DFT results

Q: What does DFT-PBEsol give for ordered InAl0.5Ga0.5O3 in Cm?
A: The isotropic shear modulus μ (Hill approximation) is 49.89 GPa, the VRH-averaged elastic modulus E is 135.9 GPa, the maximum phonon frequency at Γ (simulation cell) is 747.3 cm^-1 and the energy relative to the composition-weighted average of InGaO3 and InAlO3 in their Cm forms is -10.50 meV atom⁻¹.

Task: estimate the DFT-r2SCAN result for MgCN2 in R-3m.
Answer: calculated maximum bandgap in the neighbourhood of the Fermi energy 4.247 eV and calculated gap between the highest occupied and lowest unoccupied levels 4.247 eV

Task: estimate the DFT-PBE result for the (001) surface of ε-FeSi in P213 (4.5 Å film) (remark: doubtful).
Answer: ionization potential 4.72 eV

Task: estimate the DFT-PBEsol result for ZrWN2 in P-6m2.
Answer: a-axis lattice constant 3.637 Å, length of lattice vector c 4.378 Å, ρ_calc 10.04 g/cm³, nearest-neighbor distance averaged over all atoms 2.100 Å and shortest interatomic contact 2.100 Å

Q: What does DFT-PBE give for ordered Ta0.5Nb0.5STe in P-6m2?
A: The electronic density of states near the Fermi level (within about 0.4 eV) is 0.738 states/eV per atom.

Q: What does DFT-r2SCAN give for a Nowotny–Juza LiMgAs(110) slab (11.0 Å thick layer)?
A: The surface formation energy is 0.76 J m-2.

Task: estimate the rigid-ion Morse (force field) result for the (11-20) surface of 2H-CuScO2 in P63/mmc (6.5 Å film).
Answer: surface formation energy 1.13 J m-2

Task: estimate the DFT-PBEsol result for a Heusler LiIrGa2(110) slab (10.6 Å thick layer).
Answer: nearest-neighbor distance averaged over all atoms 2.562 Å, distance between the top and bottom atomic planes of the slab 9.067 Å and shortest interatomic contact 2.497 Å

Q: What does RPBE give for Ta substituting for Zr (site 3 of 4) in HfZrN2 in P3m1 (25% Ta)?
A: The electronic density of states near the Fermi level (within about 0.4 eV) is 0.263 states/eV per atom.

Task: estimate the MACE-MPA-0 (machine-learned potential) result for the (100) surface of WMoSi4 in C2/m (8.1 Å film).
Answer: surface formation energy 2.28 J m-2

Q: What does DFT-HSE06 give for Pb substituting for Bi (Pb_Bi) in a sheet of BiSbSTe2 (1/4 substitution) (remark: doubtful)?
A: The work function Φ is 5.42 eV.

Q: What does DFT-PBEsol give for a NiZnSn2(10-10) slab in P-3m1 (10.8 Å thick layer)?
A: The work function Φ is 4.39 eV.

Q: What does DFT-PBEsol give for Cu3Al2InO6 in C2/m?
A: The isotropic shear modulus μ (Hill approximation) is 65.41 GPa, the VRH-averaged elastic modulus E is 173.2 GPa, the maximum phonon frequency at Γ (simulation cell) is 725.1 cm^-1 and the energy relative to the composition-weighted average of CuInO2 and CuAlO2 in their R-3m forms is 38.04 meV atom⁻¹.

Task: estimate the DFT-PBEsol result for the (100) surface of Cd2HgSSe2 in Imm2 (4.3 Å film).
Answer: electron affinity χ 4.09 eV

Task: estimate the PET-MAD-S 1.6 (machine-learned potential) result for PbSi5C6 in Cm.
Answer: Debye characteristic temperature from elastic data 782.7 K

Task: estimate the SCAN result for a two-dimensional crystal of SnPb3Te2Se2.
Answer: calculated energy band gap 0.94 eV